Calculated properties

Calculations on Pb2Hf5 (space group Cmcm) with r2SCAN, with independent particles yield an extinction coefficient κ of the film at a wavelength of 365 nm of 2.16 and a n_film(365 nm) of 2.69.
With r2SCAN+U with the gap of HSE06, with independent particles, we obtain for Mn3Ca2O8 (space group C2/m) an extinction coefficient κ of the film at a wavelength of 365 nm of 0.00 and a n_film(365 nm) of 2.55.
With r2SCAN with the gap of HSE06, with independent particles, we obtain for AgTlTe3 (space group C2/c) an extinction coefficient κ of the film at a wavelength of 365 nm of 2.48 and a n_film(365 nm) of 2.73.
Calculations on rutile rhodium dioxide with r2SCAN, with independent particles yield an extinction coefficient κ of the film at a wavelength of 365 nm of 1.38 and a n_film(365 nm) of 2.46.
Calculations on G-phase Co16Nb6Si7 with r2SCAN, with independent particles yield an extinction coefficient κ of the film at a wavelength of 365 nm of 2.96 and a n_film(365 nm) of 2.44.
With r2SCAN with the gap of HSE06, with independent particles, we obtain for LiSrVF6 (space group P-31c) an extinction coefficient κ of the film at a wavelength of 365 nm of 0.00 and a n_film(365 nm) of 1.46.
Calculations on Sc3Ru2Au (space group P4/mmm) with r2SCAN, with independent particles yield an extinction coefficient κ of the film at a wavelength of 365 nm of 2.17 and a n_film(365 nm) of 3.06.
Calculations on TlY4S2 (space group Cmcm) with r2SCAN, with independent particles yield an extinction coefficient κ of the film at a wavelength of 365 nm of 1.81 and a n_film(365 nm) of 2.01.
Calculations on sodium thallide (space group Fd-3m) with r2SCAN, with independent particles yield an extinction coefficient κ of the film at a wavelength of 365 nm of 3.01 and a n_film(365 nm) of 0.93.
With r2SCAN+rVV10, with independent particles, we obtain for La3Te2S (space group P-3m1) an extinction coefficient κ of the film at a wavelength of 365 nm of 0.71 and a n_film(365 nm) of 2.42.
With r2SCAN with the gap of HSE06, with independent particles, we obtain for NbFeTe3 (space group P2_1/m) an extinction coefficient κ of the film at a wavelength of 365 nm of 1.76 and a n_film(365 nm) of 2.59.
With r2SCAN+rVV10 with the gap of HSE06, with independent particles, we obtain for SnZnCu2Te2Se2 (space group C2) an extinction coefficient κ of the film at a wavelength of 365 nm of 1.00 and a n_film(365 nm) of 2.99.